Computed values

formula	symmetry	system	method	remark	result
tetragonal NH₄B₅O₈·4H₂O	I4̄	-	hybrid DFT (HSE06)	-	computed E_g (direct) 7.28 eV
tetragonal K₂InAlS₄	I4̄	-	r2SCAN+rVV10	-	mean atomic volume 26.2 Å³/atom
MgZnSi2P4	Pc	gap: HSE06, wavelength: 589, thickness: 500	r2SCAN with independent particles and HSE06's gap, at long wavelengths	-	index of refraction n(λ → ∞) at the independent-particle level 2.88; zero-frequency birefringence at the independent-particle level 0.038
calcite-type indium borate	R3̄c	-	DFT (PBE)	-	theoretical density 5.30 g/cm^3; signed distance to the hull of all other phases (positive above) -63 meV per atom; cohesion energy 5.61 eV atom⁻¹
Cu3Mn3O8	Imm2	-	r2SCAN+U	-	theoretical density 5.52 g/cm^3; signed distance to the hull of all other phases (positive above) 30 meV per atom; N(E_F) 0.29 per eV per atom
VP2O7	P21	-	r2SCAN+U	the magnetic order is undecided	magnetic moment 0.10 μ_B/atom
orthorhombic Ir₂NiSi	Pnma	-	DFT (r2SCAN)	-	signed distance to the hull of all other phases (positive above) 24 meV per atom; N(E_F) 0.27 per eV per atom
tetragonal RbNa₂BN₂	I4/mmm	-	DFT (r2SCAN)	-	theoretical density 3.00 g/cm^3; signed distance to the hull of all other phases (positive above) -48 meV per atom; cohesion energy 3.76 eV atom⁻¹
monoclinic LuBiWO₆	P2₁	-	hybrid DFT (HSE06)	-	magnetic moment 0.00 μ_B/atom
hexagonal Na₇(CO₃)₂F₃	P6̄	-	DFT (r2SCAN)	-	theoretical density 2.54 g/cm^3; signed distance to the hull of all other phases (positive above) 44 meV per atom; cohesion energy 4.55 eV atom⁻¹
tetragonal Nb₂V₄BeAl	P4/mmm	-	DFT (r2SCAN)	-	mean atomic volume 14.8 Å³/atom
orthorhombic lithium thiophosphate (Li₃PS₄)	Pmc2₁	-	DD-r2SCANH	-	offset of the lowest direct gap above the band gap computed with DD-r²SCANH 0.04 eV
tetragonal K₂NaAgTe₂	P4̄m2	-	DFT (r2SCAN)	-	magnetic moment 0.00 μ_B/atom
trigonal Hf₃Ti₂N₄Cl₂	P3̄m1	-	DFT (PBE)	-	theoretical density 8.03 g/cm^3; signed distance to the hull of all other phases (positive above) 30 meV per atom; cohesion energy 6.53 eV atom⁻¹; N(E_F) 0.44 per eV per atom
monoclinic NbMoO₄	C2/m	-	r2SCAN+D4	-	theoretical density 6.17 g/cm^3; signed distance to the hull of all other phases (positive above) 37 meV per atom
CoICl	Cc	-	r2SCAN+U	-	formation energy per atom -0.66 eV atom⁻¹
orthorhombic BiCdSe₂Cl	Pnma	-	r2SCAN+D3	-	magnetic moment 0.00 μ_B/atom
Fe2Zn	Fd-3m	-	DFT (PBE)	-	theoretical density 7.76 g/cm^3; signed distance to the hull of all other phases (positive above) 192 meV per atom; cohesion energy 3.47 eV atom⁻¹; N(E_F) 0.92 per eV per atom
hexagonal nickel carbodiimide (NiCN₂)	P6₃/mmc	-	DFT (r2SCAN)	-	theoretical density 4.18 g/cm^3; signed distance to the hull of all other phases (positive above) 48 meV per atom; cohesion energy 5.42 eV atom⁻¹
rhombohedral BaMg₂Cd₆	R3̄m	-	DFT (r2SCAN)	-	theoretical density 6.28 g/cm^3; signed distance to the hull of all other phases (positive above) 45 meV per atom; cohesion energy 1.51 eV atom⁻¹; N(E_F) 0.40 per eV per atom
trigonal MnPa₂O₆	P3̄m1	-	r2SCAN+U	-	formation energy per atom -3.51 eV atom⁻¹
monoclinic Sr₂TaVO₆	C2/m	gap: own, wavelength: 589, thickness: 500	r2SCAN+U with independent particles and r2SCAN+U's gap, where absorption reaches 1 per μm	by direct transitions alone, 0.40 eV above the indirect gap	photon energy at which the absorption coefficient reaches 1 μm⁻¹ 1.50 eV
orthorhombic magnesium manganese silicate (MgMnSiO₄)	Pnma	-	r2SCAN+U	-	formation energy per atom -2.85 eV atom⁻¹
Cu3Cd(OH)6Cl2	R-3m	-	r2SCAN+rVV10	-	mean atomic volume 11.0 Å³/atom